Calculated properties

SnSi3O8 (space group P3m1) was studied in r²SCAN (remark: doubtful: it includes the strain energy of another functional's geometry), where its E_f equals -2.56 eV atom⁻¹. Li2CaSiO4 (space group I-42m) (at 10 GPa) was studied in PBEsol, where its relative change in volume ΔV/V0 equals -8.310 %. Within PET-MAD-S 1.6 (machine-learned potential), Sn8S3Se5 (space group C2/m) is found to have a G_Hill of 26.21 GPa, a Young's modulus (Voigt–Reuss–Hill average) of 67.24 GPa, a Hill-averaged Poisson ratio of 0.282, a polycrystalline longitudinal sound velocity of 3.906 km s⁻¹, a shear sound speed (polycrystalline) of 2.151 km s⁻¹ and a Debye temperature from elastic constants of 239.7 K. Within RPBE, BiNiO3 (space group R3c) (spins ferromagnetic) (remark: doubtful) is found to have an E_f of -0.80 eV atom⁻¹. Bi4AsTe4I (space group C2/m) was studied in PET-OMat-S+D3(BJ) (machine-learned potential), where its volume equals 33.0 Å3/atom. Within PBE, an atomically thin sheet of FeCl2 is found to have an electronic density of states near the Fermi level (within about 0.2 eV) of 0.711 states/eV per atom, a spin polarization near the Fermi level of -100 % and a maximum atom-resolved spin moment of 3.521 μB. Within PET-OMat-S (machine-learned potential), Li6CoMnN4 (space group I222) is found to have a volume of 9.0 Å3/atom. Within GW (G0W0 from PBE), wurtzite BP is found to have a computed energy gap of 1.70 eV. In experiments on BP (adamantine, F-43m), the band gap is 2.0 eV (300 K).